First-principles data

Formula & Case & Method & Rise of the Si(OH) (at 113.8 fs) [Å] \\
\hline
Si(111), with one OH on each top Si atom & recoil ejection of Si(OH) from the surface, 7.871 eV center-of-mass recoil of Si(OH) along the outward normal, with its Si atom 2.15 Å below the highest atom and 3 Si-Si bonds to the substrate, cell area 1.15 nm², T = 0 K, one trajectory & r2SCAN molecular dynamics & 3.51 \\